Computed values

We ran r2SCAN+D3(BJ) on rhombohedral HfTi₂S₆ [R3̄, no. 148] (with the lattice vectors of HfZr₂S₆) and found that its mean Ti-site bond distance (CN = 6) is 2.478 angstrom. When TiTeSe4 [C2/m] is calculated with r2SCAN+D3(BJ), the mean Ti-site bond distance (CN = 6) is 2.587 angstrom. When monoclinic hafnium titanate [P2/c, no. 13] is calculated with r2SCAN, the mean Ti-site bond distance (CN = 6) is 1.973 angstrom. When Ti3TaSe6Te2 [P2/m] is calculated with r2SCAN+rVV10, the mean Ti-site bond distance (CN = 6) is 2.582 angstrom. When monoclinic Na₂Li₂TiO₄ [C2/m, no. 12] is calculated with r2SCAN, the mean Ti-site bond distance (CN = 6) is 2.005 angstrom. When HfTiS4 [C2/c] is calculated with r2SCAN+rVV10, the mean Ti-site bond distance (CN = 6) is 2.441 angstrom. We ran r2SCAN+rVV10 on monoclinic TiSn₂Se₆ [C2/m, no. 12] and found that its mean Ti-site bond distance (CN = 6) is 2.597 angstrom. When triclinic Ti₃PtS₄Se₂Te₂ [P1, no. 1] (with the lattice vectors of Sn₃PtS₄Se₂Te₂) is calculated with rVV10 (remark: doubtful: a control may not isolate what it is meant to, or may not be quite as described), the mean Ti-site bond distance (CN = 6) is 2.661 angstrom. We ran r2SCAN on TiSi3O8 [P2/m] and found that its mean Ti-site bond distance (CN = 6) is 1.928 angstrom. We ran r2SCAN+D3(BJ) on Ti2PtS4Se2 [C2/m] and found that its mean Ti-site bond distance (CN = 6) is 2.450 angstrom. When monoclinic titanium orthosilicate [P2/c, no. 13] is calculated with r2SCAN, the mean Ti-site bond distance (CN = 6) is 1.963 angstrom.